Computed values

Within DFT-PBE, Na2CuClBr2 [P3m1] is found to have a density of 3.604 g cm⁻³, a mean distance to the closest neighbouring atom of 2.780 angstrom, a lattice constant a of 4.060 angstrom, a lattice parameter c of 9.837 angstrom and a ⟨d⟩ from the Na site to its 6 NNs of 2.942 angstrom. NbWS2Se2 [P3m1] was studied in GFN1-xTB (tight binding), where its lowest zone-center optical phonon frequency (negative if imaginary) equals 15.05 cm⁻¹. Within PW91, Mg₂CdZnO₄ [P4/mmm, No. 123] is found to have a theoretical Eg (direct) of 2.081 eV. hcp Rh (uniaxially strained by -0.5% along [0001]) was studied in revPBE, where its N(E) within ~0.2 eV of EF equals 1.746 states/eV per atom. Within DFT (LDA), Li2CuMn3O8 [R-3m] is found to have a largest on-site spin moment of 2.611 μB. SnGe [I2₁2₁2₁, No. 24] (ε_biax = -1.6% in the (001) plane) was studied in DFT (LDA), where its theoretical E_gap equals 0.00 eV. BaYCu2O5 [P4/mmm] (-2.25% biaxial strain in the (001) plane) was studied in DFT-PBE (remark: doubtful), where its energy difference ΔE with respect to the unstrained lattice equals 13.75 meV/atom. Within DFT (LDA), YFeTe₃ [Pm3̄m, No. 221] (remark: doubtful) is found to have an enthalpy of formation of -0.17 eV/atom. A sheet of Sn2SO (-2% biaxial strain in its plane) was studied in HSE06@PBE, where its theoretical E_gap equals 1.98 eV. famatinite (Cu₃SbS₄) was studied in DFT (LDA) (remark: doubtful), where its N(E) within ~0.2 eV of EF equals 0.203 states/eV per atom. Within MACE-MPA-0 (machine-learned potential), beta-Ag₂Te (ε_biax = -3% in the (010) plane) is found to have an energy difference ΔE with respect to the unstrained lattice of 11.52 meV/atom and a direction-averaged in-plane stress σip (positive for tension) of -2.698 GPa. Within PET-OMAD-S (machine-learned potential), Nb₂WMo₂ [R3̄m, No. 166] is found to have a bulk modulus B of 220 GPa. Within LAK, InAlCO [P3m1, No. 156] (ε_biax = +2.4% in the (0001) plane) (remark: doubtful: the average over energy may be far from the value at the Fermi level itself, and can even change the other way) is found to have a N(E) within ~0.2 eV of EF of 0.072 states/eV per atom. Within DFT (LDA), an isolated sheet of SnGeSeTe (uniaxially strained in-plane by -0.8%, normal to a shortest lattice vector) is found to have an energy difference ΔE with respect to the unstrained lattice of 0.199 meV/atom and a uniaxial stress as force per unit width (positive for tension) of -0.153 N/m. KScHf₂O₆ [Amm2, No. 38] was studied in MACE-MPA-0 (machine-learned potential), where its mean atomic volume equals 14.1 A^3/atom. Zr₃V₂MnB₆ [Immm, No. 71] was studied in DFT-PBE, where its lattice constant a equals 5.044 angstrom, its lattice parameter b equals 6.547 angstrom and its lattice parameter c equals 17.31 angstrom.